First-principles data

Task: estimate the PET-OMAD-S+D3(BJ) (machine-learned potential) result for MgHg2Zn3Te6 (P3m1).
Answer: polycrystalline shear modulus in the Voigt-Reuss-Hill approximation 13.90 GPa, modulus of elasticity (Hill average) 38.00 GPa, c11 66.19 GPa, c12 41.23 GPa, c13 31.33 GPa and c33 87.48 GPa

Measurements on KNbO3 (Amm2) find an electronic permittivity of 4.69 and a refractive index of 2.3. Measurements on KNbO3 (orthorhombic, Amm2) find a size of the birefringence of 0.1323 (single crystal, at 1064 nm).
Task: estimate the DFT-r2SCAN result for rhombohedral KNbO3 (R3m).
Answer: average ε∞ 4.877, mean long-wavelength refractive index 2.208 and linear birefringence (e-ray index minus o-ray index) -0.098

Q: What does DFT-PBEsol give for LiAlSnS4 (I-4) (remark: without LO-TO splitting)?
A: The ω_max(Γ) is 444 cm⁻¹.

Q: What does r2SCAN+rVV10 give for BrCd2Cl5Cs2 (Cm, #8) (remark: doubtful)?
A: The hole conductivity effective mass (directional harmonic mean) is 2.366 m₀.

Task: estimate the DFT-r2SCAN result for Cd2HgMgTe4 (I-42m, #121).
Answer: ΔEf -0.59 eV per atom

Q: What does DFT-PBEsol give for Mg3Se7Zn4 (R3, #146)?
A: The softest optical mode frequency at q = 0 (negative if unstable) is 66.32 cm⁻¹, the average ε∞ is 6.107 and the mean long-wavelength refractive index is 2.471.

In experiments on GeO2 (phase not stated), the static permittivity is 7.44 (in the basal plane, 298 K, infrared).
Task: estimate the DFT-PBEsol result for alpha-PbO2-type GeO2.
Answer: εs 14.2

Q: What does DFT-PBEsol give for CsF6ScZn (P312, #149) (remark: without LO-TO splitting)?
A: The ω_max(Γ) is 482 cm⁻¹.